{"formula": "monoclinic hafnium dioxide", "sg": "No. 14", "case": "complex of H in an interstitial position and N on the O site, O site with 3 Hf ligands, mean bond length 2.08 Å, net spin moment 1 μB when the charge is +3 and 0 μB when it is +2, metastable geometry at charge +2", "xc": "HISS", "remark": "one charge is never the lowest (negative U); it has rearranged away from the named sites; the pair isn't bound at some charges; such values missed their lab check", "Franck–Condon shift dFC in charge state +3, from the geometry of charge state +2 [eV]": 1.78, "Huang–Rhys S of the final charge state +3 after a vertical transition at the geometry of charge state +2": 66, "effective phonon energy at charge +3, +3/+2 configuration coordinate [meV]": 24, "Franck–Condon shift dFC in charge state +2, from the geometry of charge state +3 [eV]": 1.36, "Huang–Rhys S of the final charge state +2 after a vertical transition at the geometry of charge state +3": 48, "effective phonon energy at charge +2, +3/+2 configuration coordinate [meV]": 24}
{"formula": "beta-trisilicon tetranitride", "sg": "No. 176", "case": "Pt in an interstitial position, total magnetization (μB): 1 for q = -1, 0 for q = -2", "xc": "HISS", "remark": "one charge is never the lowest (negative U); such values missed their lab check", "Franck–Condon shift dFC in charge state -1, from the geometry of charge state -2 [eV]": 0.95, "Huang–Rhys S of the final charge state -1 after a vertical transition at the geometry of charge state -2": 16, "effective phonon energy at charge -1, -1/-2 configuration coordinate [meV]": 52, "Franck–Condon shift dFC in charge state -2, from the geometry of charge state -1 [eV]": 0.99, "Huang–Rhys S of the final charge state -2 after a vertical transition at the geometry of charge state -1": 16, "effective phonon energy at charge -2, -1/-2 configuration coordinate [meV]": 55}